We ran PBEsol on HSE06 geometries on a Ga–vacancy defect pair (Ga(Si)–v(Si)) in zinc blende Si0.5Ge0.5 (an ordered alloy, charge 0, spin 1/2, about C1 symmetry, nucleus: Si with 4 Ge at 2.39 to 2.43 Å, 5.95 Å from the atom with the most spin) and found that its N↑ − N↓ in the atom's Voronoi cell is 0.035 electrons.
We ran r2SCAN meta-GGA on Sc_In at the (10-10) IDB* inversion domain boundary in InN (indium nitride) in P63mc (q = 0) and found that its net atomic charge of Sc from Bader analysis, site nearest the fault plane is 1.91 e, its nearest-neighbor distance of Sc on the site nearest the fault plane is 2.102 Å, its Bader charge of Sc far from the fault is 1.92 e, its dNN(Sc) far from the fault is 2.107 Å and its relaxation volume far from the fault is -2.5 Å3.
We ran r2SCAN+rVV10 on the band of the scissor of CH2 bonded to C and Zn (one mode per cell) at the reacting site after the step O-SiMe3* + ZnEt2 → O-ZnEt* + SiMe3Et (earlier: SiMe3(NMe2) binds at O-H and loses NMe2 as HNMe2) on hydroxylated α-Al2O3(0001) surface with 15.3 bridging OH groups per nm² (lateral cell size 1.4 nm²) (remark: such values missed their lab check in r2SCAN+rVV10; the product may have lower forms) and found that its ν̃_harm is 1447 cm⁻¹.
We ran r2SCAN+rVV10//rev-vdW-DF2 on Ir(CH3C(O)CHC(CH2)O)(acac)2* → Ir(acac)2* + CH3C(O)CHC(CH2)O* at the iridium (100) surface (acac: acetylacetonate) (remark: this method puts whole depositions too far uphill) and found that its energy change of the surface reaction, each species adsorbed on its own is -1.28 eV.